At the rev-vdW-DF2//r2SCAN+rVV10 level, a neutral Cd atom on Ga's site in adsorbate-free GaAs(111)A in its (2×2) phase (1.66 nm² surface cell) (remark: r2SCAN+rVV10 missed its lab check) shows a segregation energy from the fifth atomic layer to the top atomic layer (negative if favourable) of -0.45 eV and a segregation energy from the fifth atomic layer to the third atomic layer (negative if favourable) of -0.25 eV.